DFT results

Crystal	Symmetry	Functional	Strain at the best match to Si(111) that keeps its symmetry [%]	Smallest cell that fits Si(111) within 2% [Å²]	Strain at the best simple match to Si(111) that keeps its symmetry [%]	Strain at the best simple match to Si(111) [%]
PaAu3	Fm-3m, #225	r²SCAN	8.8	244	21.0	13.5
2H delafossite AgAlO2	-	r²SCAN	15.8	51	22.8	22.8
Lu4Mg3O9	R32, #155	r²SCAN	18.6	231	22.2	22.2
CaCd(CO3)2	R-3, #148	r²SCAN	10.6	154	22.6	14.9